Simulation summary

1. Ag40Au15Al (P1), aluminum dissolved at low concentration: DFT (PBEsol) (remark: with the Al on Ag) impurity solution enthalpy -0.75 eV, dissolution energy per dopant atom at saturation 0.15 eV, ΔV per solute atom -2.3 Å^3, vacancy–solute binding energy E_b 0.07 eV
2. Hf2GaSb3 (P-4m2): r2SCAN meta-GGA D_calc 9.91 g/cm³, energy above the convex hull of competing phases -18 meV atom⁻¹, cohesive energy of the solid 4.38 eV atom⁻¹, DOS at E_F 0.34 per eV per atom
3. Sr3Al2As4(001) slab (C2/c): r2SCAN meta-GGA E_surf 0.66 J m-2
4. scheelite-type DyNbO4: r2SCAN meta-GGA self-trapped hole level depth 1.47 eV, energy gain upon hole self-trapping 0.40 eV
5. TaNb(001) slab (Cmmm): r2SCAN meta-GGA E_surf 2.40 J m-2
6. AgZn2AlTe4 (I-42m): HSE06 hybrid DFT calculated smallest valence-to-conduction band separation at the same k-point 2.08 eV
7. Cr3GaC2 (P63/mmc): r2SCAN meta-GGA bulk modulus K 150 GPa
8. RhSb (Pnma): r2SCAN meta-GGA RMS Fermi velocity v_F,rms 4.91 10⁵ m/s, plasma energy along the a direction 3.35 eV, ω_p,b 3.84 eV, c-axis plasma frequency 3.42 eV